DFT results

Au1 O3 Se1 (P-1, triclinic) by HSE06 -> magnetic moment per atom 0.00 Bohr magnetons per atom
CaCu5-type YFe5(10-10) surface by r²SCAN -> γ_surf 1.89 J/m^2
Sr7W4O19 (C2/m) by r²SCAN -> B0 113 GPa
Co4 Ga1 Mn3 (I4/mmm, tetragonal) by r²SCAN -> B0 198 GPa
Au6 Pd12 Sn1(01-12) surface (R-3, rhombohedral) by r²SCAN -> WF 5.07 eV
ZnGa2SiAs4 (I-42m) by r²SCAN -> B0 75 GPa
Ge1 Li1 Sb1 Te3(010) surface (P1, triclinic) by r²SCAN -> γ_surf 0.28 J/m^2
ordered Mg0.6Hg0.4Se (C2, monoclinic) by HSE06 -> computed minimum vertical gap between the valence and conduction bands 1.99 eV, computed electronic band gap Eg with SOC included 1.88 eV
ordered In2Te0.75Se4S0.25 (I4/m, tetragonal) by r2SCAN+rVV10 -> cell volume per atom 27.9 A^3/atom
Bi2 Pb4 Te7 (R-3m, rhombohedral) by r2SCAN+rVV10 -> crystallographic density Dx 7.92 g/cm³, formation energy ΔEcp relative to the most competing phases 6 meV/atom, cohesive energy of the solid 3.09 eV per atom
Pb5Zr2Ti3O15 (Pmm2) by derived from HSE06, and from the study of self-trapping (r2SCAN, with the carrier's self-interaction removed), with any spin-orbit correction -> computed energy gap, corrected for any spin-orbit coupling, minus the depth of the self-trapped electron state below the CBM 2.35 eV
Cu2MgSiSeS3 (Cm) by r²SCAN -> G 31 GPa, Young's modulus E 81 GPa
Ba2 Sb2 Zn1 (Ibam, orthorhombic) by the study of doping limits (r2SCAN+rVV10, against HSE06's band edges) -> n-type pinning energy below the CBM 0.07 eV, p-type Fermi level limit above Ev -0.38 eV
orthorhombic perovskite calcium titanium oxide by the study of doping limits (r2SCAN, against HSE06's band edges) -> n-type pinning energy below the CBM -1.00 eV, p-type Fermi level limit above Ev 1.29 eV, lower of the n-type and p-type doping limits -1.00 eV
NaCHN4·H2O (Pmma, orthorhombic), scheme: MBD-FI, parts: layers by HSE06+TS (on r2SCAN+rVV10's structures) (remark: unreliable with an alkali metal) -> HSE06+TS exfoliation energy 64.4 meV/Å²
O6 Ti1 Zr2 (P4_2/mnm, tetragonal) by HSE06 -> computed Eg 4.22 eV